Simulation summary

compound, symmetry, theory, enthalpy of formation [eV atom⁻¹]
Hg1 Ir2 Se4, P21/m, DFT-r2SCAN, -0.3
stannite-type Cu2HgGeS4, -, DFT-r2SCAN, -0.4
Cs1 N1 O1 Ti1, Pbca, DFT-r2SCAN, -2.0
La8 O21 Pb1 Ta3, C2/m, r²SCANh, -3.4